DFT results

formula; space group; method; average volume per atom [Å³ per atom]
Nb2CrB2; P4/mbm, No. 127; PBEsol; 11.2
Sr24Sb7(BO3)8P; P-3m1; r2SCAN; 20.9
NiGe8As7Te20; Cm, No. 8; r2SCAN+rVV10; 26.9
Li2VO3; C2/m; r2SCAN; 8.5